Calculated properties

InGaZnO$_{4}$ (R3m) containing 1.4×10²¹ cm⁻³ of Tl_Zn defects (11.1% of Zn sites) (crystalline, separate Ga and Zn layers, periodic dopants (q = 0), undoped r2SCAN cell, w/o SOC) was studied in r2SCAN (remark: not checked against measurements), where its Fermi level above the conduction band edge (undoped host with as many electrons in jellium) equals 1.344 eV.
F-doped anatase TiO$_{2}$ (I41/amd) with 3.12% of the O sites substituted (1.8×10²¹ cm⁻³) (periodic dopants in charge state q = 0, undoped lattice parameters from r2SCAN, w/o SOC) was studied in LAK on r²SCAN geometries (remark: not checked against measurements), where its Fermi level above the conduction band edge (undoped host with as many electrons in jellium) equals 0.438 eV.
I_S-doped wurtzite CdS (P63mc, 6.25% of S sites, 1.2×10²¹ cm⁻³) (periodic doping, neutral charge state, lattice vectors held at pristine r2SCAN+rVV10 values, SOC off) was studied in HSE06 on r²SCAN geometries (remark: not checked against measurements), where its Fermi level above the conduction band edge (undoped host with as many electrons in jellium) equals 1.424 eV.
2H-WSe$_{2}$ (space group P63/mmc) with Cl replacing 2.08% of the Se atoms (6.7×10²⁰ cm⁻³) (layered crystal in bulk form, neutral dopant superlattice, r2SCAN+rVV10 cell parameters of the undoped host, SOC excluded) was studied in LAK on r²SCAN+rVV10 geometries (remark: not checked against measurements), where its Fermi level above the conduction band edge (undoped host with as many electrons in rigid bands) equals 0.160 eV and its density of states at the Fermi level (undoped host with as many electrons in rigid bands) equals 6.8e+21 per eV per cm³.